First-principles data

* BrCl$_3$CsGeRb [Amm2]: DFT (r2SCAN) (remark: doubtful: the cell and its end members may not have kept one structure) ΔH$_{mix}$ relative to Cs$_2$GeCl$_3$Br (I4mm) and Rb$_2$GeCl$_3$Br (I4mm) 2.024 meV per atom
* Cs3RbGe2Cl6Br2 [Amm2]: DFT (r2SCAN) (remark: doubtful: the cell and its end members may not have kept one structure) ΔH$_{mix}$ relative to Cs$_2$GeCl$_3$Br (I4mm) and Rb$_2$GeCl$_3$Br (I4mm) -0.726 meV per atom